DFT results

Within HSE06 on r²SCAN+rVV10 geometries, Ga-doped layered hexagonal AlN (66.7% of cation sites, layers held flat) (σ = 0, single SQS configuration, Ga32Al16N48) (remark: not checked against measurements) is found to have an energy relative to the wurtzite phase of 433.7 meV per formula unit.